DFT results

AcAs (space group Fm-3m) | AMSET without the carriers' screening of phonons (r2SCAN's bands fitted to HSE06's, with spin-orbit coupling) | relative contribution of polar optical phonons to hole scattering in the pure crystal at 600 K: 96 % | thermoelectric power factor (PF) anisotropy ratio, best/worst axis, with hole doping optimized for the best axis (AMSET, T = 600 K): 1.0 | p-type PF_max (AMSET, best axis, 600 K): 26.5 μW/(cm K²) | electrical conductivity σ computed with AMSET for 10¹⁹ cm⁻³ hole doping at 600 K: 67 S/cm | μp from AMSET at 600 K and 10¹⁹ holes/cm³: 37 cm² V⁻¹ s⁻¹
GeAs3Se6 (space group R3), wavelength: 2070, thickness: 10 | DFT-r2SCAN | plasma energy (minimum over polarisation directions): 1.32 eV | middle principal plasma frequency normalised by the highest: 1 | power reflection coefficient at 2070 nm: 38 % | −ε′/ε″ (2070 nm): 0.00 | CIELAB L*: 67 | color coordinate a*: -2
(010)-oriented Ga5Co3Sc2 surface (space group Ibam) | DFT-r2SCAN | specific surface energy: 1.56 J m⁻²
CdHg4TeSe4 (space group I-4m2) | DFT-HSE06 | mass per unit volume: 7.39 g cm⁻³ | E_hull (compound itself excluded from the hull): 9 meV atom⁻¹
ZrHfCa4O8 (space group Pbam) | DFT-r2SCAN | V/N: 13.2 Å^3/atom
InGdO3 (space group Pnma) | DFT-r2SCAN (remark: the magnetic order is undecided) | largest atom-resolved magnetic moment: 6.85 μ_B | Js: 0.00 T | lowest energy among non-FM spin configurations, referenced to FM: -1 meV per magnetic atom
ErPO4 (space group I41/amd) | HSE06, without spin-orbit coupling (remark: 4f levels left out) | calculated energy gap of the photodiode's absorbing layer: 8.09 eV
(33-1)-oriented In2AgAsTe2 surface (space group Cc) | r2SCAN+rVV10 | specific surface energy: 0.48 J m⁻²
ZrMgN2 (space group I4_1/amd) | a calculation of effective masses (r2SCAN on HSE06's structure, without spin-orbit coupling) | absolute CBM offset between spin channels: 0.00 eV | energy separation to the next conduction band at the CBM: 2.23 eV | closest approach in energy of the top valence band to the next lower band around the VBM: 0.00 eV | lowest hole effective mass in any crystal direction: 0.48 m_0 | highest hole effective mass in any crystal direction: 1.03 m_0 | energy separation between the VBM and the opposite-spin valence band edge: 0.00 eV
SnNd2Te (space group I4_1/amd) | DFT-HSE06 | mass per unit volume: 6.84 g cm⁻³ | E_hull (compound itself excluded from the hull): 4 meV atom⁻¹
OsMg2H6 (space group Fm-3m) | DFT-r2SCAN | net magnetization: 0.00 μB per atom
GaCdAgTe3 (space group Cc), temperature: 300 | r2SCAN+rVV10 | κL,c(300 K) from DFT (r2SCAN) + phonon BTE: 1.66 W/mK